formula  space group  functional  result
PbZn2YMg  #119  HSE06  density of electronic states g(E) within roughly 0.2 eV on either side of the Fermi level 0.190 states/eV per atom; isotropic shear modulus μ (Hill approximation) 34.75 GPa; VRH Young's modulus 87.36 GPa; C11 93.73 GPa; C12 50.87 GPa; C13 33.11 GPa
GaHg2AgSe4  #121  HSE06  calculated band-gap energy 0.6 eV